First-principles data

compound; symmetry; functional; N(E) within ~0.2 eV of EF [states/eV per atom]; mean Fermi velocity ⟨vF⟩ [10⁵ m/s]; polarization-averaged intraband plasma energy [eV]; direction-averaged ρλ [10⁻¹⁶ Ω m²]
cubic ZrRh2Zn; Fm-3m; r2SCAN; 0.212; 4.831; 2.997; 32.34